First-principles data

## PmP2O6Br (P2_1)
r2SCAN+rVV10 results
atomic volume: 15.8 Å3/atom

## Rh3GaFeCu3O9 (P3m1)
r2SCAN+U+rVV10 results
E_f: -1.16 eV per atom

## CoFe2WP2 (Pmn2_1), transition: Curie
r2SCAN results
ΔE (magnetically ordered → spin-disordered): 59 meV per spin
local magnetic moment ratio m_disordered/m_ordered: 87 %
change in pressure from ordered to disordered local moments: -0.5 GPa

## hexagonal-diamond Ge (P63/mmc)
G0W0@HSE06 with spin-orbit coupling results
signed inversion gap at the G0W0 level (negative when bands are inverted): 0.48 eV
G0W0 class margin: 0.48 eV

## Ag4Cu5O10 (P2/m)
r2SCAN results
atomic volume: 12.6 Å3/atom

## TiScO3 (R-3)
r2SCAN+U results
net spin moment: 0.00 μB/atom

## MoBiSmO5 (P4/mmm)
r2SCAN+rVV10 results
remark: 4f moments left out
maximum magnetic moment on an individual atom: 0.90 μB
magnetisation μ_0M: 0.00 T
energy by which FM order is favored over the best competing order: -10 meV per magnetic atom

## Cu3VS3 (R3c)
r2SCAN+rVV10 results
net spin moment: 0.29 μB/atom

## Bi2O3 (R-3c)
r2SCAN results
net spin moment: 0.00 μB/atom

## Ti2NbO5 (Pca21)
r2SCAN+U results
E_f: -3.06 eV per atom

## Co2Cu2Na4O5 (P4_2/mnm)
r2SCAN+U results
net spin moment: 0.00 μB/atom

## GaCo6 (R-3), double counting: fixed, bands: pbesol, kelvin: 600
PBEsol+DMFT at 600 K with a fixed double counting results
minimum of the magnetic-ion character at the VBM and at the CBM (DMFT, 0 if gapless or if the gap is set by a wide band): 0.00 %